First-principles data

formula & functional & remark & bond dissociation enthalpy at 298 K [kJ/mol] \\
\hline
gas-phase reaction GeMe2(OH)2 → GeMe2(OH) + OH & CCSD(T)//PBE0-D3(BJ) & not checked against measurements & 456.2 \\